Calculated properties

formula  case  theory  result
trisilylamine adsorbed on bare Ir(111)  coverage 0.98 per nm², reacted: split into Si3NH3 (on Ir) and 6 × H (on Ir), 6 Si-H bonds opened  r2SCAN+rVV10  d_min(Si_ads-Ir_surf) 2.31 Å; d_min(N_ads-Ir_surf) 2.20 Å; d_min(H_ads-Ir_surf) 1.59 Å
Si-terminated IrSi(011) slab (axes b < a < c) carrying adsorbed SiH  -  rev-vdW-DF2  d_min(Si–Ir), adsorbate Si to surface Ir 2.45 Å; shortest bond from adsorbate Si to surface Si 2.54 Å; intra-adsorbate Si–H bond length 1.50 Å